Computed values

PBEsol predicts that Pd8TeSe (C2) (+2% biaxial strain in the (001) plane) has a density of states within about 0.2 eV of the Fermi level of 0.677 states/eV per atom, an energy relative to the unstrained cell of 3.957 meV/atom and a mean in-plane stress, positive in tension of 1.951 GPa.

PBEsol gives KSbSe2 (P4/mbm) a density of states within about 0.2 eV of the Fermi level of 0.648 states/eV per atom, an elastic constant C11 of 36.34 GPa, an elastic constant C12 of 3.21 GPa, an elastic constant C13 of 6.52 GPa, an elastic constant C33 of 85.61 GPa and an elastic constant C44 of 0.80 GPa.

HSE06 predicts that Pt3IrGe4 (C2/m, monoclinic) has a density of states within about 0.2 eV of the Fermi level of 0.260 states/eV per atom.

LDA gives Hf3ScAs2 (P-4m2, tetragonal) a density of states within about 0.2 eV of the Fermi level of 0.714 states/eV per atom.

PBEsol predicts that Pt6GaGe (I-42m, tetragonal) (biaxially strained by -0.8% in the (001) plane) has a density of states within about 0.2 eV of the Fermi level of 0.556 states/eV per atom, an energy relative to the unstrained cell of 1.574 meV/atom and a mean in-plane stress, positive in tension of -1.955 GPa.

vdW-DF-cx predicts that Cr2NiB2 (Immm, orthorhombic) has a density of states within about 0.2 eV of the Fermi level of 0.570 states/eV per atom.

PBEsol gives a sheet of Nb2S3Te (+1.6% uniaxial strain along a shortest lattice vector, other dimensions held) a density of states within about 0.2 eV of the Fermi level of 0.832 states/eV per atom, an energy relative to the unstrained cell of 1.568 meV/atom and a uniaxial stress, positive in tension of 0.821 N/m.

HSE06 gives Hg7Al (Fm-3m) a density of states within about 0.2 eV of the Fermi level of 0.291 states/eV per atom, an elastic constant C11 of 10.41 GPa, an elastic constant C12 of 23.85 GPa and an elastic constant C44 of 2.60 GPa.

r2SCAN+D3(BJ)-ATM gives Ti2C (P-3m1) a density of states within about 0.2 eV of the Fermi level of 0.693 states/eV per atom and a mean Fermi velocity of 2.746 10⁵ m/s.

AM05 predicts that SrCaFeGeO6 (F-43m, cubic) has a density of states within about 0.2 eV of the Fermi level of 0.316 states/eV per atom, a spin polarisation near the Fermi level of -10.22 % and a largest spin moment on one atom of 3.029 μB.

PBEsol gives Pt2Pd3Si4 (P3m1) (at 2.5 GPa) a density of states within about 0.2 eV of the Fermi level of 0.384 states/eV per atom.

r2SCAN gives Ca2MgAg4Al3 (P-4m2) a density of states within about 0.2 eV of the Fermi level of 0.440 states/eV per atom.

OFR2 gives TaNbCo4Mo2 (P-4m2) a density of states within about 0.2 eV of the Fermi level of 1.337 states/eV per atom.

rev-vdW-DF2 predicts that ZrNbSe2Te2 (P-3m1, trigonal) (at the lattice parameters of ZrTiSe2Te2) has a density of states within about 0.2 eV of the Fermi level of 0.677 states/eV per atom, a shear modulus (Hill average) of 28.02 GPa, a Young's modulus (Hill average) of 68.06 GPa, an elastic constant C11 of 93.76 GPa, an elastic constant C12 of 20.15 GPa and an elastic constant C13 of 19.41 GPa.

r2SCAN-L predicts that CeIrAl4Ga2 (P4/mmm, tetragonal) (pressurized to 1.5 GPa) has a density of states within about 0.2 eV of the Fermi level of 0.860 states/eV per atom.

WC gives Fe6Co2PdNi (P4mm) a density of states within about 0.2 eV of the Fermi level of 0.862 states/eV per atom, a spin polarisation near the Fermi level of -48.31 % and a largest spin moment on one atom of 2.871 μB.

vdW-DF-cx predicts that AgZn5 (Cmmm) (-1.2% biaxial strain in the (001) plane) has a density of states within about 0.2 eV of the Fermi level of 0.293 states/eV per atom.

v2-sregTM gives Ta2Cr (I4/mmm) (+0.5% uniaxial strain along [110]) a density of states within about 0.2 eV of the Fermi level of 1.157 states/eV per atom and a mean Fermi velocity of 3.696 10⁵ m/s.

LDA predicts that Sc4CdCu2Zn (R-3m, rhombohedral) has a density of states within about 0.2 eV of the Fermi level of 0.949 states/eV per atom.

SCAN predicts that Ir3Te2 (R32, rhombohedral) (at the lattice parameters of Pt3Te2) has a density of states within about 0.2 eV of the Fermi level of 0.664 states/eV per atom.

rVV10 predicts that rock-salt thorium mononitride has a density of states within about 0.2 eV of the Fermi level of 0.505 states/eV per atom, a mean Fermi velocity of 6.924 10⁵ m/s, a shear modulus (Hill average) of 86.67 GPa, a Young's modulus (Hill average) of 222.7 GPa, an elastic constant C11 of 317.0 GPa and an elastic constant C12 of 100.5 GPa.

r2SCAN gives Ti2CuAl (Pmmm) a density of states within about 0.2 eV of the Fermi level of 0.780 states/eV per atom.

BEEF-vdW predicts that a 2D sheet of TaMoS2Se2 (uniaxial strain εxx = +4%, x ∥ shortest lattice vector) has a density of states within about 0.2 eV of the Fermi level of 0.531 states/eV per atom, an energy relative to the unstrained cell of 15.02 meV/atom and a uniaxial stress, positive in tension of 3.542 N/m.

WC predicts that NbTi2Si2C5 (P3m1) has a density of states within about 0.2 eV of the Fermi level of 0.373 states/eV per atom.

r2SCAN+D3(BJ) gives niobium disulfide (P-6m2, hexagonal) (pressurized to 3 GPa) a density of states within about 0.2 eV of the Fermi level of 0.843 states/eV per atom and a mean Fermi velocity of 2.596 10⁵ m/s.

r2SCAN gives ScTa6Nb2 (P-3m1) (-1% uniaxial strain along [11-20]) a density of states within about 0.2 eV of the Fermi level of 1.126 states/eV per atom, an energy relative to the unstrained cell of 0.674 meV/atom and a uniaxial stress, positive in tension of -1.143 GPa.

PBEsol gives NbAg3 (P4/nmm) a density of states within about 0.2 eV of the Fermi level of 0.442 states/eV per atom.

PBEsol gives MgHf3Ir2NiIn2 (Amm2, orthorhombic) a density of states within about 0.2 eV of the Fermi level of 0.563 states/eV per atom, a shear modulus (Hill average) of 58.10 GPa, a Young's modulus (Hill average) of 154.4 GPa, a Poisson's ratio (Hill average) of 0.329, a longitudinal speed of sound in a polycrystal of 4.200 km/s and a transverse speed of sound in a polycrystal of 2.121 km/s.

PBEsol predicts that HfNb2MoC4 (C2/m, monoclinic) (+1.5% [001] uniaxial strain, lateral dimensions fixed) has a density of states within about 0.2 eV of the Fermi level of 0.419 states/eV per atom, an energy relative to the unstrained cell of 3.858 meV/atom and a uniaxial stress, positive in tension of 7.448 GPa.

PBEsol predicts that Y2TaMoCSi2 (Cm, monoclinic) has a density of states within about 0.2 eV of the Fermi level of 0.420 states/eV per atom.

vdW-DF-cx gives MgTi2B6 (P6/mmm, hexagonal) a density of states within about 0.2 eV of the Fermi level of 0.206 states/eV per atom.

HSE06 gives Nb4PbC2 (R-3m) a density of states within about 0.2 eV of the Fermi level of 0.538 states/eV per atom.